DFT results

Calculations on triclinic TeSe₃O (P1, no. 1) (+1.5% uniaxial strain along [010]) with PBEsol yield an energy relative to the unstrained cell of 0.527 meV/atom and a uniaxial stress, positive in tension of 0.517 GPa. With SevenNet-l3i5+D3(BJ) (machine-learned potential), we obtain for tetragonal strontium titanium oxide (I4/mcm, no. 140) (-0.75% biaxial strain in the (110) plane) an energy relative to the unstrained cell of 1.515 meV/atom and a mean in-plane stress, positive in tension of -2.735 GPa. With SevenNet-l3i5+D3(BJ) (machine-learned potential), we obtain for rhombohedral Sb₄Te₃ (R3̄m, no. 166) (-2.25% biaxial strain in the (0001) plane, other dimensions held) an energy relative to the unstrained cell of 9.644 meV/atom and a mean in-plane stress, positive in tension of -2.331 GPa. Calculations on cubic Co₅Ti (F4̄3m, no. 216) (+1.5% biaxial strain in the (001) plane) with PBEsol (remark: doubtful) yield an energy relative to the unstrained cell of 4.505 meV/atom and a mean in-plane stress, positive in tension of 4.537 GPa.